With DFT-LDA, we obtain for wurtzite GaN with Y on 16.7% of the cation sites ((0001) film at -2% biaxial strain, one quasi-random Ga40Y8N48 cell, single domain) (remark: not checked against measurements) an elastic constant C$_{11}$ of 308 GPa, an elastic constant C$_{12}$ of 156 GPa, an elastic constant C$_{13}$ of 128 GPa, an elastic constant C$_{33}$ of 324 GPa and an elastic constant C$_{44}$ of 66 GPa. Calculations on the reaction MoCp(CO)2(NO)* + O* → Mo(CO)2(NO)* + cyclo[CH(O)CHCHCHCH]* on Mo(110) with RPBE//rev-vdW-DF2 (remark: this method puts whole depositions too far uphill) yield a ΔE$_{r}$ (each adsorbed species calculated separately) of 2.14 eV. Calculations on a N-for-O substitution in cubic Y$_{2}$O$_{3}$ (charge +2, spin 1/2, about C1 symmetry, nucleus: O with 1 N at 1.38 Å and 3 Y at 2.27 to 2.57 Å, 1.38 Å from the atom with the most spin) with DD-PBE0 on HSE06 geometries yield a Fermi contact hyperfine coupling a$_{iso}$ of ¹⁷O of -25.1 MHz, a ¹⁷O anisotropic HFCC A$_{aniso}$ (A∥ = A$_{iso}$ + 2A_aniso) of -41.9 MHz, an electric quadrupole interaction constant eQV_zz/h of O-17 of -10.9 MHz and a net spin within the atom's Voronoi cell of 0.232 electrons. Calculations on the isolated neutral Se–Mo diatomic system (state: lowest found, energy reference: free atoms) with scalar-relativistic Hartree-Fock (remark: not checked against measurements) yield an interaction energy ΔE$_{int}$ at 0.3 Å of 8994.3 eV, an interaction energy ΔE$_{int}$ at 0.35 Å of 6013.9 eV, an interaction energy ΔE$_{int}$ at 0.4 Å of 4182.9 eV, an interaction energy ΔE$_{int}$ at 0.45 Å of 3038.4 eV, an interaction energy ΔE$_{int}$ at 0.5 Å of 2206.9 eV and an interaction energy ΔE$_{int}$ at 0.6 Å of 1170.5 eV. Calculations on the gas-phase reaction Be(OMe)2 → Be(OMe) + OMe with a collision-limit estimate on ωB97M(2)//PBE0-D3(BJ) (remark: not checked against measurements) yield a log₁₀ of the upper-bound high-pressure-limit rate coefficient in s⁻¹ at 200 °C of -38.2, a log₁₀ of the upper-bound high-pressure-limit rate coefficient in s⁻¹ at 300 °C of -28.5 and a log₁₀ of the upper-bound high-pressure-limit rate coefficient in s⁻¹ at 400 °C of -21.7. Calculations on the reaction Rh(acac)(cod)* → Rh(CH3C(O)CHC(CH2)O)(cod)* + H* on Rh(211) (acac: acetylacetonate, cod: 1,5-cyclooctadiene) with optB88-vdW//rev-vdW-DF2 (remark: the same calculation in rev-vdW-DF2 missed its lab check) yield a barrier height from the adsorbed reactant to the transition state of 0.57 eV and an apparent activation energy relative to the gas-phase reactant of -2.45 eV. Calculations on an O atom (bonded to 1 In and 3 Zn; 2.64 Å from the defect) at an O vacancy holding two H (charge +2; as one H on metal and a hydroxyl; the missing O was bonded to 2 In and 2 Zn; nearest metals In at 2.0 Å, Zn at 2.5 Å, In at 2.8 Å, Zn at 3.1 Å and Zn at 3.5 Å) in a-InGaZnO (In:Ga:Zn = 1:1:2) with HSE06 on r2SCAN geometries (remark: such values missed their lab check; a learned potential made the glass) yield a C_Q(¹⁷O) of 2.74 MHz. Calculations on the recoil ejection of F from the surface of Si(100)-(2×1), with one Cl on each dimer atom, then modified (Cl replaced by F: 1.7 per nm²) (kick along the outward normal to the F atom, which has 1 F-Si bond to the surface and lies 0.44 Å below the highest atom, 1.18 nm² cell at 0 K) with r2SCAN molecular dynamics (remark: not checked against measurements) yield an estimated final outward KE of ejected F following a recoil of 6.889 eV of 0.22 eV and an estimated final outward KE of ejected F following a recoil of 8.357 eV of 1.94 eV. With one-shot HSE06 on r2SCAN+rVV10 orbitals and geometries, we obtain for a free-standing (001) slab of polar orthorhombic (Pca21) ZrO$_{2}$ with 6 cation layers (slab at +1.5% equibiaxial strain, polar axis along [001], coverage of 1 OH⁻ (positive face) and 1 H⁺ (negative face) per 27 Å²) (remark: not checked against measurements; rough, as the bare film leaves this phase) a H$_{2}$O adsorption energy per pair of charges placed on the faces, relative to the clean slab (negative if exothermic) of -0.591 eV. With ωB97M-V//PBE0-D3(BJ), we obtain for the gas-phase reaction Bi(NMe2)3 + H2O → Bi(NMe2)2(OH) + HNMe2 (remark: not checked against measurements; the barrier from the reactants' complex may be much higher) a single-step enthalpy of the transition state relative to separated reactants at 298 K of 0.8 kJ/mol, a single-step activation free energy from separated reactants at 298 K and 1 bar of 45 kJ/mol, a single-step activation free energy from separated reactants at 500 K and 1 bar of 75 kJ/mol and a single-step activation free energy from separated reactants at 700 K and 1 bar of 104 kJ/mol. With HSE06 on r2SCAN geometries, we obtain for a Ga atom (bonded to 4 O at 1.82 to 1.90 Å) (the highest in coupling of 3 such) in a-InGaZnO (In:Ga:Zn = 1:4:1) (melt-quench model no. 1, without defects) (remark: such values missed their lab check; a learned potential made the glass) a C_Q(⁷¹Ga) of 13.8 MHz. With PBE0-D3(BJ)/SMD//B3LYP-D4, we obtain for the aqueous oxidation of the Si-Si bond of SiH2F-SiH3 (a cluster model of silicon) by H2O2 (3 further explicit waters, etchant at 1 mol/L, multistep oxidation) (remark: this method missed its lab check; the change with temperature is unreliable) a common logarithm of the transition-state theory (TST) rate per bond per second in 1 molar etchant at 80 °C of 0.3. With r2SCAN+rVV10, we obtain for the band of the symmetric N-C stretch of CH3 bonded to N (mixed with the rock of CH3 bonded to N; one mode per cell) at the reacting site after the step O-H* + SiMe2(NMe2)2 → O-SiMe2(NMe2)* + HNMe2 on OH-terminated α-cristobalite SiO$_{2}$(101) with 4.9 single Si-OH groups per nm² (slab model with a cell area of 1.6 nm²) (remark: not checked against measurements; the product may have lower forms) an absolute IR intensity A per cell (E-field perpendicular to the surface) of 7.6 km/mol. With DFT-LDA, we obtain for w-BeO:Zn with Zn at 8.33% of cation sites (unstressed single-domain crystal, disorder represented by a single Be$_{44}$Zn$_{4}$O$_{48}$ quasirandom cell) (remark: not checked against measurements) a d33 of 1.6 pm/V, a d31 of -0.8 pm/V, a d15 of -1.2 pm/V and a film piezoelectric modulus d33,f under substrate clamping, along c of 1.19 pm/V. With ωB97M-V//r2SCAN+rVV10, we obtain for the etch step *In + *OH + HF(g) → *In-F + H2O(g) (HF turning OH into H2O, with its F going to In; once the site has reacted with 1 HF) on bare amorphous InGaZnO4 (1.16 nm² cell) (remark: not checked against measurements; one patch of a glass that a learned potential made) a reaction barrier with respect to the adsorbed reactant of 0.32 eV, an E$_{TS}$ relative to the separated reactants of -0.09 eV, a transition-state energy relative to the adsorbed products of 0.17 eV and an overall activation barrier including product desorption (maximum energy increase from any state to a subsequent one) of 0.40 eV. With r2SCAN + one-dimensional multiphonon theory with HSE06 coupling, we obtain for a substitutional Au atom in Ge-I (total magnetic moment 1 μB for q = 0 and 0 μB for q = -1) (remark: the spin is unsure; depends on the cell's size; from an extrapolated curve; other routes probably dominate; such values missed their lab check badly, and real capture can be far faster) a direct non-radiative multiphonon capture cross-section for electrons at 300 K, defect initially in charge state 0 of 5.9e-18 cm² and a hole-capture cross section of the -1 charge state at 300 K, direct multiphonon process of 7e-16 cm².